Computed values

InGaZnO₄:Ce (R3m, 11.1% substitution on the Ga site, [Ce] = 1.4×10²¹ cm⁻³), crystal with Ga and Zn in separate layers, periodic array of neutral dopants, at the undoped r2SCAN lattice, no spin-orbit coupling | LAK on r2SCAN geometries (remark: not checked against measurements; dopant states pin the Fermi level, so the carrier count is an estimate) | Ce-projected weight of the conduction-band edge: 8.2 % | conduction band edge spin splitting (minority minus majority): 0.080 eV